Simulation summary

rev-vdW-DF2 predicts that the reaction between adsorbed cyclo[C(C(CH$_{3}$)$_{2}$)CHCHC(CH$_{3}$)CHCH] and adsorbed O that yields adsorbed cyclo[C(C(CH$_{2}$)(CH$_{3}$))CHCHC(CH$_{3}$)CHCH] and OH on Ru(0001) (remark: not checked against measurements) has a ΔE$_{rxn}$ (species adsorbed separately) of 0.24 eV.